Crystal	Symmetry	System	Functional	Remark	Result
strontium peroxide	Cmcm, no. 63	La at the Sr position, on 1 of 12 sublattice sites	MACE-MPA-0 (machine-learned potential)	doubtful: it relaxed to a cell whose proportions differ from the given one's by over 8%	energy of substitution -1.69 eV
CrZrGe(101̄0) surface	P6̄2m, no. 189	film thickness 17.5 Å	hybrid DFT (HSE06)	-	magnetization M 0.88 μB per atom